Compound; Theory; Remark; Ea for hopping along the fast-diffusion direction [eV]
single Co adatom on Pt-substituted Ru(0001) (Pt in 1/4 of the top layer); RPBE; "not checked against measurements; the added element's arrangement is assumed"; 0.484